Calculated properties

Ba₂NiPoO₆ (C2/m); r2SCAN+U; maximum local magnetic moment: 1.65 Bohr magnetons; saturation magnetization: 0.00 T; magnetic energy difference ΔE = E_other − EFM (lowest-energy other order): -20 meV per magnetic atom
C4H6S6 (C2); r2SCAN+D4; V/N: 16.2 Å3/atom
LiAlS2 (Pna21); G₀W₀@r2SCAN, before the exciton; calculated fundamental gap from G0W0 without electron–hole interaction: 6.30 eV
TlMoF8 (I-4m2); r2SCAN+U; V/N: 12.3 Å3/atom
Fe₃Co₃Ge₂ (P4̄m2); r²SCAN; maximum local magnetic moment: 2.94 Bohr magnetons; saturation magnetization: 1.43 T; abs(P(EF)): 30 %; magnetic energy difference ΔE = E_other − EFM (lowest-energy other order): 217 meV per magnetic atom
beta-Mg₃As₂ (P3̄m1); r²SCAN; net magnetic moment μ: 0.00 μB per atom
Na5Co2S5 (I4mm); r²SCAN; D_calc: 2.63 g cm⁻³; energy above the convex hull of competing phases: 46 meV/atom; cohesive energy: 3.43 eV per atom; electronic density of states at the Fermi level N(EF): 0.19 per eV per atom
Li₂CrMoS₄ (P2/m); r²SCAN; calculated energy band gap: 1.00 eV
Li3Mg2Fe2N4 (C2); r2SCAN+rVV10; maximum local magnetic moment: 3.37 Bohr magnetons; saturation magnetization: 0.11 T; magnetic energy difference ΔE = E_other − EFM (lowest-energy other order): -250 meV per magnetic atom
RbAg2F7 (Pnma); r²SCAN; V/N: 16.8 Å3/atom
RbCoPd₄ (Cmmm); r²SCAN; D_calc: 8.42 g cm⁻³; energy above the convex hull of competing phases: 198 meV/atom; cohesive energy: 3.47 eV per atom; electronic density of states at the Fermi level N(EF): 0.63 per eV per atom
Hg₄SO₄ (C2/c); r²SCAN; V/N: 19.2 Å3/atom
Cu₃Mn₂O₆ (P1̄); r2SCAN+rVV10; D_calc: 6.10 g cm⁻³; cohesive energy: 4.68 eV per atom; electronic density of states at the Fermi level N(EF): 0.205 per eV per atom
ZrBr2 (R3m); optB86b-vdW; calculated ΔE (lowest direct gap − fundamental gap, free-standing 1L): 0.68 eV; monolayer ionization potential: 3.86 eV; vacuum level difference across the freestanding monolayer: 0.00 eV; calculated ΔEg (free-standing 1L − bulk): 0.21 eV; isolated-layer net areal moment density m/A: 0 μB per nm²
K2SnS3 (Pnma); r²SCAN; D_calc: 2.82 g cm⁻³; energy above the convex hull of competing phases: 31 meV/atom; cohesive energy: 3.37 eV per atom
MgFeGe (Pnma); PBE; maximum local magnetic moment: 1.85 Bohr magnetons; saturation magnetization: 0.00 T; abs(P(EF)): 0.0 %; magnetic energy difference ΔE = E_other − EFM (lowest-energy other order): -45 meV per magnetic atom
FeCl₂ (C2/m); PBEsol+DMFT at 600 K, paramagnetic; largest single-axis instantaneous local moment from dynamical mean-field theory: 3.89 Bohr magnetons; max. long-lived local moment mz (DMFT, PM phase): 3.9 Bohr magnetons; paramagnetic DFT+DMFT gap: 3.9 eV
LiTi₂Ni₃Sb₃ (I4̄m2); PBE; net magnetic moment μ: 0.00 μB per atom
Cs₄Pb₅ (I4); r²SCAN; net magnetic moment μ: 0.00 μB per atom
Ce₃Ni₂B₂N₃ (I4/mmm); PBE; formation energy: -1.10 eV per atom
Ba3MoO6 (P-1); r²SCAN; V/N: 16.6 Å3/atom
ScSeCl (Pmmn); r2SCAN+rVV10; V/N: 24.7 Å3/atom
MnV₂O₅ (Cc); r2SCAN+U (remark: the magnetic order is undecided); net magnetic moment μ: 0.88 μB per atom
BaLu₂Te₄ (Cmcm); HSE06; calculated energy band gap: 1.07 eV
Li₄Cr₅O₁₁ (C2/m); r²SCAN (remark: the magnetic order is undecided); net magnetic moment μ: 0.30 μB per atom
CsMnF4 (R-3); r2SCAN+U+rVV10; formation energy: -2.91 eV per atom
ordered BiBr₀.₅Cl₂.₅ (P2₁/m); PBE; V/N: 42.0 Å3/atom
Mg2ZnMoO6 (R3); r2SCANh; calculated energy band gap: 3.37 eV
KOsCl6 (I-4); r²SCAN; D_calc: 3.11 g cm⁻³; energy above the convex hull of competing phases: -52 meV/atom; cohesive energy: 3.18 eV per atom
Li2EuSiS4 (I-42m); PBE; maximum local magnetic moment: 6.85 Bohr magnetons; saturation magnetization: 0.50 T; magnetic energy difference ΔE = E_other − EFM (lowest-energy other order): 1 meV per magnetic atom
CoF₃ (P4₂/mnm); r2SCAN+U; magnetic energy difference ΔE = E_other − EFM (lowest-energy other order): -83 meV per magnetic atom
La₂H₃Se (P3̄m1), compare: mixture; RPBE; RPBE equilibrium volume: 17.13 Å3/atom; formation energy computed using the RPBE functional: -0.936 eV per atom